Cu7GaSi2 (I4/mmm, no. 139) by DFT-r2SCAN → Im ε_inter at ħω = 0.5 eV 44, Im ε_inter at ħω = 0.75 eV 66, Im ε_inter at ħω = 1 eV 38, Im ε_inter at ħω = 1.25 eV 26, Im ε_inter at ħω = 1.5 eV 12, Im ε_inter at ħω = 2 eV 3.8
Ba2Mg7 (R-3m, no. 166) by DFT-r2SCAN → Im ε_inter at ħω = 0.5 eV 92, Im ε_inter at ħω = 0.75 eV 51, Im ε_inter at ħω = 1 eV 33, Im ε_inter at ħω = 1.25 eV 23, Im ε_inter at ħω = 1.5 eV 20, Im ε_inter at ħω = 2 eV 15
Ca4NPt2 (I4/mmm, no. 139) by DFT-r2SCAN → Im ε_inter at ħω = 0.5 eV 18, Im ε_inter at ħω = 0.75 eV 5.3, Im ε_inter at ħω = 1 eV 2.6, Im ε_inter at ħω = 1.25 eV 6.3, Im ε_inter at ħω = 1.5 eV 6.3, Im ε_inter at ħω = 2 eV 12
ScMg2Ag2 (Cmmm) by DFT-r2SCAN → Im ε_inter at ħω = 3 eV 11, Im ε_inter at ħω = 5 eV 2.4